DFT results

Crystal & Symmetry & Case & Theory & Remark & Lowest principal value of the elastic dipole (positive if it expands the crystal) (charge +1, Fermi level at the valence band top) [eV] & Middle principal value of the elastic dipole (positive if it expands the crystal) (charge +1, Fermi level at the valence band top) [eV] & Highest principal value of the elastic dipole (positive if it expands the crystal) (charge +1, Fermi level at the valence band top) [eV] \\
\hline
monoclinic HfO2 & P21/c & W on Hf's site next to interstitial H, in its lowest form at each charge & r²SCAN & the supercell may bias an open shell's anisotropy; not checked against measurements & -4.0 & -2.1 & 1.1 \\